Simulation summary

At the DD-PBE0 on HSE06 geometries level, Sc on In's site in bixbyite In2O3 (Ia-3) (charge +1, spin 1/2, on the In site with 6 O at a mean 2.19 Å, about C1 symmetry, nucleus: In with 6 O at 2.12 to 2.21 Å, 2.21 Å from the atom with the most spin) (remark: the isotropic part lacks core polarization) shows an isotropic ¹¹⁵In hyperfine coupling a of -128 MHz and an axial ¹¹⁵In hyperfine coupling b (A∥ = a + 2b) of -3.65 MHz. At the PBEsol on HSE06 geometries level, Hf on In's site next to interstitial O in InGaZnO4 (P2/m) (Ga and Zn ordered in rows, charge 0, spin 1/2, on the In site with 6 O at a mean 2.19 Å, about Cs symmetry, nucleus: In with 6 O at 2.09 to 2.25 Å, 4.45 Å from the atom with the most spin, mean of 2 alike) (remark: this charge is never the stable one; the isotropic part lacks core polarization) shows an isotropic ¹¹⁵In hyperfine coupling a of 31.7 MHz and an axial ¹¹⁵In hyperfine coupling b (A∥ = a + 2b) of 2.63 MHz.